Calculated properties

1. Cu4TeS3 (space group P3m1, No. 156), neutral S vacancy (VS), S-rich chemical potentials: r2SCAN ΔEf 0.38 eV
2. LiNbO3-type MgSnO3, face: (1 1 0): a search for surface states (r2SCAN) calculated energy range of the band gap covered by surface states 1.40 eV, calculated extent of occupied surface states into the band gap 1.25 eV, calculated extent of unoccupied surface states into the band gap 0.15 eV
3. FeIr4 (space group I4/m, No. 87): r2SCAN+rVV10 atomic volume 13.7 A^3/atom
4. Mo3Mn3B4 (space group Amm2, No. 38), (013)-oriented surface: r2SCAN surface energy γ 2.98 J m⁻²
5. NiV2S4 (space group P-3m1, No. 164): r2SCAN+U+rVV10 net magnetization 0.00 μB per atom
6. Gd2Si2O7 (space group P-1, No. 2), neutral O vacancy (VO), O-rich chemical potentials: r2SCAN ΔEf 6.06 eV
7. BaAu2Bi2 (space group P21/m, No. 11), (11-1)-oriented surface: r2SCAN+rVV10 surface energy γ 0.64 J m⁻²
8. Cu2TiGa (space group Fm-3m, No. 225): r2SCAN ΔEf -0.27 eV per atom